{"formula": "TiV2S7", "sg": "P21/m", "xc": "r2SCAN+rVV10", "mean atomic volume [A^3/atom]": 19}
{"formula": "C2O6RbSc(22-1)", "sg": "C2/c, no. 15", "xc": "DFT (r2SCAN)", "surface formation energy [J m-2]": 0.4}
{"formula": "F6S2Sb", "sg": "C2, no. 5", "xc": "hybrid DFT (HSE06)", "theoretical band-gap energy [eV]": 3.4}
{"formula": "barium cadmium selenide (BaCdSe2)", "sg": "Pnma, no. 62", "xc": "hybrid DFT (HSE06)", "theoretical band-gap energy [eV]": 2.1}
{"formula": "potassium thallium bismuth fluoride (KTlBiF6)", "sg": "Pmmm, no. 47", "xc": "G₀W₀@HSE06", "lowest direct HSE06+G0W0 bandgap [eV]": 5.27, "smallest vertical gap relative to the band gap E_g, both from HSE06-based G₀W₀ [eV]": 0.47}
{"formula": "intermetallic LiNi", "sg": "P-6m2, no. 187", "xc": "DFT-PBEsol", "B_0 [GPa]": 96}
{"formula": "GeSeTe", "sg": "P-1, no. 2", "xc": "r2SCAN+rVV10", "mean atomic volume [A^3/atom]": 32}
{"formula": "BiAlO4", "sg": "I41md", "xc": "hybrid DFT (HSE06)", "theoretical direct gap E_g^dir [eV]": 1.32}
{"formula": "silver gold bismuth oxide (AgAu2BiO)", "sg": "P1, no. 1", "xc": "r2SCAN+rVV10", "volumetric mass density [g/cm^3]": 13.04, "energy relative to competing phases [meV/atom]": 47, "cohesive energy per atom [eV/atom]": 3.68, "electronic density of states at the Fermi level N(E_F) [per eV per atom]": 0.20}
{"formula": "barium vanadium selenide (Ba2V2Se5)", "sg": "P-1, no. 2", "xc": "DFT (r2SCAN)", "volumetric mass density [g/cm^3]": 4.81, "energy relative to competing phases [meV/atom]": 122, "cohesive energy per atom [eV/atom]": 4.39}
{"formula": "Ba5Hf4KO18RuTc", "sg": "P2/m, no. 10", "xc": "hybrid DFT (HSE06)", "theoretical band-gap energy [eV]": 1.1}
{"formula": "palladium scandium telluride (PdScTe3)", "sg": "P3, no. 143", "case": "no spin", "xc": "r2SCAN+rVV10", "mean atomic volume [A^3/atom]": 27}
{"formula": "MgCN2 (magnesium carbodiimide)", "sg": "I-42d, no. 122", "xc": "G₀W₀@r2SCAN", "theoretical smallest direct gap from G0W0 with spin-orbit coupling [eV]": 5.83, "theoretical difference between the direct and fundamental band gaps (G0W0+SOC) [eV]": 0.00}
{"formula": "Cr2GaN MAX phase", "xc": "DFT (r2SCAN)", "B_0 [GPa]": 152}
{"formula": "nickel hafnium titanium oxide (Ni2Hf2Ti3O12)", "sg": "Pc, no. 7", "xc": "r2SCAN+U", "mean atomic volume [A^3/atom]": 11}
{"formula": "intermetallic Cs3PdPb4", "sg": "Pmmn, no. 59", "xc": "DFT (r2SCAN)", "formation energy from the elements [eV/atom]": -0.3}
{"formula": "barium yttrium copper oxide (BaYCuO3)", "sg": "Pbcm, no. 57", "xc": "r2SCAN+rVV10", "formation energy from the elements [eV/atom]": -2.7}
{"formula": "Ti2FeCoSi", "sg": "Cm", "xc": "DFT (r2SCAN)", "volumetric mass density [g/cm^3]": 6.10, "cohesive energy per atom [eV/atom]": 5.19}
{"formula": "Mg3V7Si5O20", "sg": "C2/m", "xc": "r2SCAN+U", "energy change from FM to the most stable non-FM ordering [meV per magnetic atom]": -302}
{"formula": "NbS3 (niobium trisulphide)", "sg": "P2_1/m, no. 11", "xc": "r2SCAN+rVV10", "mean atomic volume [A^3/atom]": 19}
{"formula": "manganese boride (Mn3B4)", "sg": "Immm, no. 71", "case": "double counting: fixed, bands: r2scan, kelvin: 600", "xc": "r2SCAN+DMFT at 600 K with a fixed double counting", "minimum of the magnetic-ion character at the VBM and at the CBM (DMFT, 0 if gapless or if the gap is set by a wide band) [%]": 0.00}
{"formula": "hafnium titanium nitride (Hf3TiN5)", "sg": "Cmcm, no. 63", "xc": "DFT (r2SCAN)", "site magnetic moment (max.) [μB]": 0.24, "μ_0M_s [T]": 0.00, "modulus of the electron spin polarization P(E_F) [%]": 0.00, "energy change from FM to the most stable non-FM ordering [meV per magnetic atom]": -10}
{"formula": "As3ScSe6", "sg": "P2/m, no. 10", "xc": "r2SCAN+rVV10", "mean atomic volume [A^3/atom]": 24}
{"formula": "intermetallic TiCo2Be(101)", "sg": "P4/mmm, no. 123", "xc": "DFT (r2SCAN)", "surface formation energy [J m-2]": 2.7}
{"formula": "nickel niobium oxide (Ni2NbO5)", "sg": "P2/c, no. 13", "xc": "r2SCAN+U", "total magnetic moment per atom [Bohr magnetons per atom]": 0.0}
{"formula": "BeN2P", "sg": "Aea2, no. 41", "xc": "DFT (r2SCAN)", "B_0 [GPa]": 182}
{"formula": "manganese iron gallium nitride (Mn2FeGa7N10)", "sg": "P-4m2, no. 115", "xc": "DFT (r2SCAN)", "formation energy from the elements [eV/atom]": -0.5}
{"formula": "CdZnSb2", "sg": "P21/m", "case": "(10-2) surface", "xc": "DFT (r2SCAN)", "ionization potential (IP) [eV]": 4.3}
{"formula": "magnesium iron hydride (Mg3Fe2H14)", "sg": "P-4, no. 81", "xc": "DFT (r2SCAN)", "volumetric mass density [g/cm^3]": 2.48, "energy relative to competing phases [meV/atom]": 65, "cohesive energy per atom [eV/atom]": 2.64}
{"formula": "intermetallic WOs3", "sg": "P6_3/mmc, no. 194", "xc": "DFT (r2SCAN)", "formation energy from the elements [eV/atom]": 0.0}
{"formula": "Ta3Ni2Ga", "sg": "C2/m", "xc": "DFT (r2SCAN)", "formation energy from the elements [eV/atom]": -0.3}
{"formula": "intermetallic Fe6CoRhPt(11-21)", "sg": "P-3m1, no. 164", "xc": "DFT (r2SCAN)", "surface formation energy [J m-2]": 2.4}